Calculated properties

TiFe3O6 (R3) was studied in DFT (r2SCAN), where its magnetic moment equals 0.40 μB/atom.

Within PW91, MnFePtNi5 (Imma) is found to have a magnetic moment of 1.21 μB/atom.

CdMn2Te3 (P3m1) (-1% uniaxial strain along [0001]) was studied in hybrid DFT (HSE06), where its magnetic moment equals 0.00 μB/atom.

Within hybrid DFT (HSE06), KVH3 (Pm-3m) is found to have a magnetic moment of 0.00 μB/atom.